cubic TiN (Fm-3m), type-B close-packed step edge with a triangular microfacet on the N-terminated (111) face, unreconstructed, one layer high, from the vicinal (332) surface with terraces 13.8 Å wide, second lowest-energy edge termination in PBEsol at midway chemical potentials, whose least coordinated atom is N with 2 neighbours, with 0.33 more N atoms per period than the crystal and its terraces would have
functional: LDA on rescaled PBEsol geometries
remark: such dipoles came out smaller than the few measured ones
electric dipole moment of one repeat length of step (positive for work function change ΔΦ < 0): -0.101 D

freestanding HfO₂ membrane with (101) faces and 8 cation layers, derived from the polar oIII polymorph (Pca2_1), polar axis c, 1×2 cell, with 1 × (OH⁻ added on the positive face and H⁺ added on the negative face) per 73 Å² cell
functional: r2SCAN+rVV10
remark: not checked against measurements
mean bond length in cation plane 1 from the P+ surface: 2.064 Å
mean bond length in cation plane 2 from the P+ surface: 2.122 Å
mean bond length in cation plane 3 from the P+ surface: 2.128 Å
mean bond length in cation plane 4 from the P+ surface: 2.127 Å
mean bond length in cation plane 5 from the P+ surface: 2.128 Å
mean bond length in cation plane 6 from the P+ surface: 2.130 Å

alpha-quartz SiO2 (P3221), Ga on Si's site, charge +1, spin 1, about C1 symmetry, nucleus: O with 1 Si at 1.69 Å and 1 Ga at 1.93 Å, with the most spin, mean of 2 alike
functional: HSE06
remark: HSE06, which gave the structure, may spread the hole too far
p-projected spin magnetization within the atom's PAW sphere: 0.642 electrons

clean NiAl(110) surface after uptake of 1.1 Br atoms/nm², reaction HBr(g) → Br(surface) + 1/2 H2(g), 0.92 nm² cell
functional: r2SCAN+rVV10
remark: this method missed its lab check
mean differential reaction energy over the range from zero to this coverage: -1.40 eV